Calculated properties

At the r2SCAN meta-GGA level, Cd3SeTe2 (space group C2/c) shows a crystal density of 6.940 g/cm^3, a mean nearest-neighbor separation of 2.882 Å, an a of 7.315 Å, a unit-cell parameter b of 12.81 Å, a lattice parameter c of 7.292 Å and a conventional unit cell angle β of 109.9 deg.